Simulation summary

Task: estimate the r2SCAN result for Ni2SbTe2 (P63/mmc, no. 194) (geometry optimized at the r²SCAN level) (remark: without dispersion, so weakly bound layers or chains may lie too far apart).
Answer: average Fermi velocity 5.01 ×10⁵ m/s

Task: estimate the r2SCAN+rVV10 result for a shorted MIM structure with iridium-terminated IrAl(001) plates and a (001)-oriented P4mm PbTiO3 insulator (16 cation planes thick, ending in TiO2 below and PbO above, CsCl-type IrAl strained to fit the film, abrupt single-domain model, at the bottom electrode) (remark: this method missed its lab check; the electrode is strained by up to 8.3%; carriers spilled into the film in r2SCAN+rVV10, so barriers and fields reflect a pinned band edge, not the interface; includes any change in the interface's bonding).
Answer: ferroelectric modulation of the electron barrier height (polarisation away from minus towards the electrode) 1.02 eV, switching-induced shift of the electron injection barrier, extrapolated to a thick film (P away from minus toward the electrode) 1.10 eV and screening length λ_eff 0.053 Å

Task: estimate the r2SCAN+rVV10 result for an MFM capacitor at V = 0 (film: Pca21 Hf0.5Zr0.5O2 (001), both electrodes: Mo (110)) (8 cation planes thick, ordered alloy, bcc Mo strained to fit the film, abrupt single-domain model, polarization counted from cubic fluorite, with 1/2 O added and 1/2 H added for each outermost cation at its top interface, polarized toward the top interface, at the interface that the polarization points away from) (remark: not checked against measurements).
Answer: O(film)–Mo(electrode) contacts per unit interface area 18.9 per nm², minimum distance between O in the film and Mo in the electrode 2.07 Å, average O(film)–Mo(electrode) contact distance 2.19 Å, Zr(film)–Mo(electrode) contacts per unit interface area 13.9 per nm², minimum distance between Zr in the film and Mo in the electrode 2.94 Å and average Zr(film)–Mo(electrode) contact distance 3.40 Å

Task: estimate the r2SCAN ΔSCF result for Rh_Ga in β-Ga2O3 (C2/m, no. 12) (charge 0, on the Ga site with 6 O at 1.94 to 2.07 Å, atom: Ga with 4 O at 1.83 to 1.87 Å, 3.4 Å from the defect) (remark: such values missed their lab check, which had only other elements).
Answer: gallium 2p core-electron binding energy minus its value at the same site in the defect-free lattice -0.11 eV, Ga 2p BE shift referenced to the mean over Ga sites in the pristine host -0.07 eV, Ga 2p initial-state CLS vs. the equivalent site in defect-free bulk -0.08 eV and final-state contribution to the Ga 2p core-level shift relative to the same site in the perfect crystal -0.03 eV

Q: What does RPBE//r2SCAN+rVV10 give for the reaction H2 → H* + H* (dissociative adsorption) on clean Rh(111) (lateral cell area of 0.99 nm²) (remark: not checked against measurements; its electronic state is in doubt; r2SCAN+rVV10's magnetism here may be an artefact)?
A: The adsorption energy prior to reaction, negative for binding is -0.21 eV and the reaction energy with the separated reactants as the zero of energy, to the product is -0.69 eV.

Task: estimate the HSE06 result for the (Sn_In + V_O) complex in ZnGaInO4 (P2/m, no. 10) (cation-ordered, In site with 6 O neighbours (mean 2.19 Å) and O site with 3 In + 1 Zn neighbours (mean 2.12 Å), moment 1 μB in charge state +2 and 0 μB in charge state +1) (remark: one charge is never the lowest (negative U); the pair isn't bound at some charges; such values missed their lab check).
Answer: lattice relaxation energy in charge state +2, starting from the relaxed structure of charge state +1 1.04 eV, electron–phonon coupling strength (Huang–Rhys factor) in charge state +2, from the geometry of charge state +1 45, effective vibrational energy ħΩ of the charge +2 state along the +2/+1 configuration coordinate 19 meV, lattice relaxation energy in charge state +1, starting from the relaxed structure of charge state +2 0.91 eV, electron–phonon coupling strength (Huang–Rhys factor) in charge state +1, from the geometry of charge state +2 36 and effective vibrational energy ħΩ of the charge +1 state along the +2/+1 configuration coordinate 20 meV

Task: estimate the HSE06 result for Si on W's site in free-standing monolayer WSi2N4 (remark: not checked against measurements).
Answer: formation energy when neutral (from diamond-structure Si and bcc W) 4.70 eV

Task: estimate the transition-state theory on r2SCAN+rVV10 result for dichlorobis(cyclopentadienyl)hafnium adsorbed on a full inhibitor layer of (dimethylamino)trimethylsilane (bound by SiMe3(NMe2) → SiC5H14N* + ½ H2; 2.0 per nm²) on clean W(110) (in-plane cell area 1.48 nm², pressure of the gas 10 Pa) (remark: not checked against measurements; with estimated vibrations).
Answer: base-10 logarithm of the equilibrium fractional coverage of the intact adsorbate at 250 °C, without reactions -9.2

Q: What does r2SCAN + T-matrix and Boltzmann transport give for Mn_Si in beta-SiC (charge state +1, 2 unpaired electrons, free-carrier scattering neglected, defect concentration 1 × 10²⁰ cm⁻³, T = 300 K, RTA) (remark: this method missed its lab check on dopants that give free carriers; the defect's scattering is probably a little low; leaves out scattering by the defect's spin or reorientation; may not be converged in the phonon mesh)?
A: The phonon frequency at 50% thermal conductivity accumulation is 3.0 THz and the phonon mean free path at 50% cumulative thermal conductivity is 1100 nm.

Task: estimate the r2SCAN+rVV10 result for the band of the antisymmetric deformation of CH3 bonded to C (mixed with the scissor of CH2 bonded to C and N; antisymmetric deformation of CH3 bonded to N; 7 modes per cell) at the reacting site after the step Si-H* + Hf(NEtMe)4 → Si-Hf(NEtMe)3* + HNEtMe on H-passivated Si(100)-2×1 surface made up of H–Si–Si–H dimers (A_cell = 1.2 nm²) (remark: the product may have lower forms).
Answer: share of the assigned vibration in the band 61 %

Q: What does PBE0-D3(BJ)//ωB97X-D3(BJ) give for the gas-phase protolysis Rh(CH2CHCH2)(CO)2 + HCOOH → Rh(HCOO)(CO)2 + CH3CHCH2 (remark: the same calculation in ωB97M-V missed its lab check on activation energies; part of the path wasn't followed, so the barrier may be higher)?
A: The 298 K activation enthalpy for the singlet channel measured from the separated-reactant asymptote is 54.9 kJ/mol.

Q: What does harmonic transition-state theory on optB88-vdW//rev-vdW-DF2 give for the reaction CH3CH* → CH3* + CH* on Ir(211) (remark: the same calculation in rev-vdW-DF2 missed its lab check on barriers)?
A: The log10 k_fwd (s⁻¹) at 200 °C is 2.4, the log10 k_fwd (s⁻¹) at 300 °C is 4.2, the log10 k_fwd (s⁻¹) at 400 °C is 5.5 and the log10 of the backward rate constant in site⁻¹ s⁻¹ at 300 °C and unit coverages is 1.9.

Task: estimate the HSE06 result for Zr_C in cubic diamond (C).
Answer: shortest Zr–C bond length, q = +1 1.88 Å, displacement of Zr from the lattice site in charge state +1 0.45 Å, shortest Zr–C bond length, q = 0 1.86 Å, displacement of Zr from the lattice site in charge state 0 0.48 Å, shortest Zr–C bond length, q = -1 1.91 Å and displacement of Zr from the lattice site in charge state -1 0.09 Å

Q: What does r2SCAN + Boltzmann transport with a constant mean free path give for In2CuCa (Cmcm, no. 63) (at the r2SCAN equilibrium geometry, lattice constants ordered a < c < b) (remark: not checked against measurements)?
A: The [ρ(B) − ρ(0)]/ρ(0) (orbital, B ⊥ J, mean of three axes, Bλ = 100 T nm) is 1.5 %, the [ρ(B) − ρ(0)]/ρ(0) (orbital, B ⊥ J, mean of three axes, Bλ = 1000 T nm) is 34 %, the orbital contribution to the longitudinal magnetoresistance at Bλ = 100 T nm, averaged over x, y and z is 0.57 % and the orbital contribution to the longitudinal magnetoresistance at Bλ = 1000 T nm, averaged over x, y and z is 12 %.

Task: estimate the HSE06 result for I_Te in ZnTe (remark: spin-orbit coupling matters here, and is left out; this method missed its lab check).
Answer: E(+/-) - E_VBM 2.19 eV and E_CBM - E(+/-) 0.13 eV

Q: What does DD-PBE0 on r2SCAN geometries give for cobalt interstitial in amorphous Si3N4 (charge state 0, averaged over the lowest-energy site in each cell) (remark: not checked against measurements; a learned potential made the glass; the guest binds to a flaw of the glass in some cells)?
A: The insertion energy relative to an isolated Co atom is -2.52 eV.